## PtAl3 (space group Cmcm)
PBEsol results
density of states within about 0.2 eV of the Fermi level: 0.282 states/eV per atom

## Sn3SiGe4 (space group Cm), +3% uniaxial strain along [001], other dimensions held
r2SCAN results
density of states within about 0.2 eV of the Fermi level: 0.079 states/eV per atom
energy relative to the unstrained cell: 7.679 meV/atom
uniaxial stress, positive in tension: 2.973 GPa

## Y2Ag (space group I4/mcm)
HSE06 results
density of states within about 0.2 eV of the Fermi level: 1.297 states/eV per atom

## RhNiAl2 (space group Fm-3m)
r2SCAN+rVV10 results
density of states within about 0.2 eV of the Fermi level: 0.592 states/eV per atom
mean Fermi velocity: 4.999 10⁵ m/s

## Zn3Ir (space group I4/mmm), at the lattice parameters of Zn3Al
r2SCAN results
density of states within about 0.2 eV of the Fermi level: 0.374 states/eV per atom
mean Fermi velocity: 6.964 10⁵ m/s
Drude plasma energy (mean over directions): 5.924 eV
Drude plasma energy (in the basal plane): 5.585 eV
Drude plasma energy (along c): 6.549 eV
resistivity times mean free path, ρλ (mean over directions): 10.43 10⁻¹⁶ Ω m²

## ScGa2 (space group P6/mmm)
HSE12s results
density of states within about 0.2 eV of the Fermi level: 0.335 states/eV per atom
mean Fermi velocity: 6.982 10⁵ m/s

## cubic NbC, uniaxially strained by +2.25% along [111]
optB88-vdW results
density of states within about 0.2 eV of the Fermi level: 0.386 states/eV per atom
mean Fermi velocity: 7.684 10⁵ m/s
energy relative to the unstrained cell: 7.132 meV/atom
uniaxial stress, positive in tension: 9.137 GPa

## LaPdSi (space group P-6m2)
optB88-vdW results
density of states within about 0.2 eV of the Fermi level: 0.794 states/eV per atom
mean Fermi velocity: 3.583 10⁵ m/s

## TaPd6Sn (space group P4/mmm)
HSE06 results
density of states within about 0.2 eV of the Fermi level: 0.360 states/eV per atom
shear modulus (Hill average): 77.43 GPa
Young's modulus (Hill average): 204.1 GPa
elastic constant C11: 274.4 GPa
elastic constant C12: 148.5 GPa
elastic constant C13: 145.0 GPa

## Cu3AsTe4 (space group I-42m), uniaxially strained by +2% along [100]
HSE06 results
density of states within about 0.2 eV of the Fermi level: 0.141 states/eV per atom

## BaYAu2 (space group P4/mmm)
LDA+SOC results
remark: doubtful
density of states within about 0.2 eV of the Fermi level: 0.772 states/eV per atom

## ordered NaGaS0.5Se1.5 (space group R3m)
r2SCAN+D3(BJ) results
density of states within about 0.2 eV of the Fermi level: 0.931 states/eV per atom

## NiAs-type TiAs (space group P63/mmc), +3% shear strain between [11-20] and [1-100]
r2SCAN results
density of states within about 0.2 eV of the Fermi level: 0.752 states/eV per atom
mean Fermi velocity: 3.131 10⁵ m/s
Drude plasma energy (mean over directions): 3.458 eV
resistivity times mean free path, ρλ (mean over directions): 13.70 10⁻¹⁶ Ω m²
energy relative to the unstrained cell: 2.869 meV/atom
shear stress: 1.755 GPa

## Ca4AuGa (space group P4/mmm)
WC results
density of states within about 0.2 eV of the Fermi level: 0.688 states/eV per atom

## CoAlGe (space group P4/nmm), biaxially strained by -1% in the (110) plane
r2SCAN results
density of states within about 0.2 eV of the Fermi level: 0.326 states/eV per atom
spin polarisation near the Fermi level: 19.92 %
largest spin moment on one atom: 0.660 μB
energy relative to the unstrained cell: 2.686 meV/atom
mean in-plane stress, positive in tension: -3.091 GPa

## La2PtNiZn4 (space group Amm2), at the lattice parameters of La2PtAuZn4
PBEsol results
density of states within about 0.2 eV of the Fermi level: 0.575 states/eV per atom